First-principles data

Crystal & Space group & Method & Result \\
\hline
orthorhombic ZrPdAs & #59 & r²SCAN & mean Zr Bader volume 14.5 Å^3; mean Pd Bader volume 17.9 Å^3; mean As Bader volume 19.3 Å^3 \\
La6RhAg5 & Cmmm & r²SCAN & mean La Bader volume 24.2 Å^3; mean Rh Bader volume 29.8 Å^3; mean Ag Bader volume 29.3 Å^3 \\